Crystal & System & Functional & Remark & Result \\
\hline
amorphous SiO$_{2}$ with a surface Si-CH$_{3}$ density of 4.1 nm⁻² & etch step (*O)3Si(CH3) + HF(g) + H2O(g) → (*O)3SiF + CH4(g) + H2O(g) (HF replacing CH3, with H2O as the proton's relay), at the Si atom initially coordinated to three O at 1.61, 1.64 and 1.66 Å and one C at 1.84 Å, breaking the 1.84 Å bond, 1.45 nm² supercell & transition-state theory on HSE06-D3(BJ)//r2SCAN+rVV10 & r2SCAN+rVV10 missed its lab check on barriers; a lower path may exist; may include the release of crowding strain; one patch of a glass that a learned potential made; one site of one small amorphous model & log10 k (k in s⁻¹, reaction from the adsorbed state, 25 °C) -29.5; log10 k (k in s⁻¹, reaction from the adsorbed state, 250 °C) -11.9; log10 k (k in s⁻¹, reaction from the adsorbed state, 600 °C) -2.6 \\
Si$_{0.5}$Ge$_{0.5}$(100)(2×1) with one H per dimer atom & etch step (*Ge)(*GeH)(*Si)SiH + HF(g) + HF(g) → (*Ge)(*GeH)(*Si)SiF + HF(g) + H2(g) (HF replacing H, with a second HF as the proton's relay), 1.22 nm² cell, Si site starting with bonds of 1.49 Å to H, 2.36 Å to another Si, and 2.40 and 2.45 Å to Ge & transition-state theory on rev-vdW-DF2//r2SCAN+rVV10 & r2SCAN+rVV10 missed its lab check on barriers; one random arrangement of the alloy & log10 of the surface reaction rate constant in s⁻¹ at 25 °C, from the adsorbed state -3.4; log10 of the surface reaction rate constant in s⁻¹ at 250 °C, from the adsorbed state 2.9; log10 of the surface reaction rate constant in s⁻¹ at 600 °C, from the adsorbed state 6.2 \\
otherwise clean Si(001)-2×1 with its in-plane lattice constant strained by −1.5% & reaction SiH2* → SiH* + H* (decomposition of an adsorbed fragment; the group's H moves to a surface Si atom that is bonded to its site) bridging neighbouring atoms of two dimers in one row (Si and Si), periodic surface cell, 2.29 nm² & transition-state theory on RPBE//r2SCAN+rVV10 & r2SCAN+rVV10 missed its lab check on barriers; a spin crossing wasn't calculated; a state with two lone dangling bonds may have a lower, spin-polarized form & log10[k(400 °C)/s⁻¹] 7.4; log10[k(600 °C)/s⁻¹] 8.7; log10[k(800 °C)/s⁻¹] 9.6; log10[k(1000 °C)/s⁻¹] 10.1 \\
bare silicon (001) wafer surface, 2×1 reconstructed & reaction P (second layer) + Si (top layer) → P (top layer) + Si (second layer) (direct exchange between the top two layers; the two bonded atoms swap places directly, with no adatom or vacancy to help), periodic surface cell, 2.36 nm² & transition-state theory on HSE06-D3(BJ)//r2SCAN+rVV10 & not checked against measurements; a bare dimer is flat rather than buckled in some state; its electronic state is in doubt & log10[k(400 °C)/s⁻¹] 1.7; log10[k(600 °C)/s⁻¹] 4.3; log10[k(800 °C)/s⁻¹] 6.0; log10[k(1000 °C)/s⁻¹] 7.2 \\
Ge(110), with one H on each top Ge atom & etch step (*Ge)(*GeH)2GeH + H2O(g) + NH3(g) → (*Ge)(*GeH)2Ge(OH) + H2(g) + NH3(g) (H2O replacing H, with NH3 as the proton's relay), 1.36 nm² cell & transition-state theory on HSE06-D3(BJ)//r2SCAN+rVV10 & r2SCAN+rVV10 missed its lab check on barriers & log10 k (k in s⁻¹, reaction from the adsorbed state, 25 °C) -15.5; log10 k (k in s⁻¹, reaction from the adsorbed state, 250 °C) -4.7; log10 k (k in s⁻¹, reaction from the adsorbed state, 600 °C) 1.0 \\
bare (0001) surface of β-Si$_{3}$N$_{4}$ & reaction Hf(NEtMe)4 → Hf(NEtMe)3* + NEtMe* (dissociative adsorption), periodic surface cell, 1.50 nm² & transition-state theory on RPBE//r2SCAN+rVV10 & r2SCAN+rVV10 missed its lab check on barriers & log10 of the surface reaction rate constant in s⁻¹, starting from the adsorbed state, at 100 °C -2.4; log10 of the surface reaction rate constant in s⁻¹, starting from the adsorbed state, at 200 °C 0.9; log10 of the surface reaction rate constant in s⁻¹, starting from the adsorbed state, at 300 °C 3.0; log10 of the surface reaction rate constant in s⁻¹, starting from the adsorbed state, at 400 °C 4.5 \\
bare ZrN(100) surface & etch step *NH + HCl(g) → Cl (on 1 Zr) + *NH-H (HCl splitting its H-Cl bond; once the site has reacted with 1 HCl), 1.36 nm^2 surface supercell & transition-state theory on r2SCAN+rVV10 & not checked against measurements; a barrierless path may exist & log10 of the surface reaction rate constant in s⁻¹ at 25 °C, from the adsorbed state 6.5; log10 of the surface reaction rate constant in s⁻¹ at 250 °C, from the adsorbed state 9.3; log10 of the surface reaction rate constant in s⁻¹ at 600 °C, from the adsorbed state 10.9 \\
otherwise hydrogen-passivated GaN(0001) with an in-plane strain of +3.0% & reaction CH3* + H* → CH4(g) (recombinative desorption) at two neighbouring top atoms (Ga-CH3 and Ga-H), H adatoms at 0.75 per surface atom, 1.11 nm² cell & transition-state theory on HSE06-D3(BJ)//r2SCAN+rVV10 & r2SCAN+rVV10 missed its lab check on barriers & log10[k(700 °C)/s⁻¹] -0.4; log10[k(900 °C)/s⁻¹] 1.9; log10[k(1100 °C)/s⁻¹] 3.5 \\
AlN(10-10) with adsorbed NH$_{2}$ (one per top Al) and H (one per top N) & reaction N-H* + N-Hf(NH2)3* → (N)2Hf(NH2)2* + NH3 (condensation; following N-H* + HfCl4 → N-HfCl3* + HCl and then N-HfCl3* + NH3 → N-HfCl2(NH2)* + HCl and then N-HfCl2(NH2)* + NH3 → N-HfCl(NH2)2* + HCl and then N-HfCl(NH2)2* + NH3 → N-Hf(NH2)3* + HCl; the grafted Hf is bonded to one NH and one NH2 of the surface), periodic surface cell, 0.93 nm² & transition-state theory on HSE06-D3(BJ)//r2SCAN+rVV10 & not checked against measurements; the products lie above the transition state & log10[k(100 °C)/s⁻¹] 7.2; log10[k(200 °C)/s⁻¹] 8.3; log10[k(300 °C)/s⁻¹] 8.9; log10[k(400 °C)/s⁻¹] 9.4 \\